Crystal & System & Method & Shortest Y–F bond length [Å] & d_max(Y–F) [Å] & Shortest Y–OH2 bond length [Å] & d_max(Y–OH2) [Å] \\
\hline
[YF3(H2O)4] in water & capped octahedral, singlet & B3LYP-D4/C-PCM with no outer waters & 2.129 & 2.140 & 2.471 & 2.497 \\